Simulation summary

* vanadium ferrite (C2/m): r2SCAN+U electron effective mass in a direction tilted 3 degrees from the perpendicular to the ab plane 4.3 mₑ, m_e* (3° from [100]) 7.0 mₑ, effective electron mass in the b direction 12 mₑ
* Na2SnBr6 (P-31m): r2SCAN+rVV10 mean Bader basin volume V_Bader of Na 9.3 Å3, mean Bader basin volume V_Bader of Sn 14.7 Å3, mean Bader basin volume V_Bader of Br 39.9 Å3
* SrCu6Sb2 (P4/mmm): r2SCAN ε_2^inter(3 eV) 9.3, ε_2^inter(5 eV) 6.3
* PtCu5Au6 (Immm): r2SCAN perceptual lightness L* 83, CIELAB red-green coordinate a* 0.00, CIELAB b* (+ yellow, − blue) 9, C* 9
* SrAlCmO4 (I4mm): r2SCAN mean Bader charge on strontium atoms 1.57 e, mean Bader charge on aluminum atoms 2.59 e, average Bader charge of Cm 2.07 e, mean Bader charge on oxygen atoms -1.56 e
* ScRu3Ga2 (Cmmm): r2SCAN resistivity–mean free path product along the worst axis 15.0 ×10⁻¹⁶ Ω m², charge-current spin polarization P_j 13 %
* CeNbO4Cl (C2/m): r2SCAN distance to the convex hull 60 meV/atom, atomization energy per atom 6.28 eV/atom, theoretical density 4.39 g/cc
* C17H16BrNO3S (P-1): r2SCAN+rVV10 mean Bader basin volume V_Bader of C 9.8 Å3, mean Bader basin volume V_Bader of H 6.6 Å3, mean Bader basin volume V_Bader of O 17.0 Å3, mean Bader basin volume V_Bader of N 11.3 Å3, mean Bader basin volume V_Bader of S 5.6 Å3, mean Bader basin volume V_Bader of Br 35.8 Å3
* Sc3MgZn2 (P4/mmm): r2SCAN elastic stiffness C11 106 GPa, elastic stiffness C12 47.4 GPa, elastic stiffness C13 56.7 GPa, elastic stiffness C33 73.1 GPa, elastic stiffness C44 68.7 GPa, elastic stiffness C66 54.3 GPa
* Mg18In11 (Cm): r2SCAN density of states at the Fermi level 0.35 per eV per atom
* TiCuAl (P-62m): r2SCAN formation energy from the elements -0.34 eV/atom
* K2TcI4Br2 (C2/m): r2SCAN+rVV10 mean Bader charge on potassium atoms 0.86 e, mean Bader charge on technetium atoms 1.17 e, mean Bader charge on iodine atoms -0.45 e, mean Bader charge on bromine atoms -0.55 e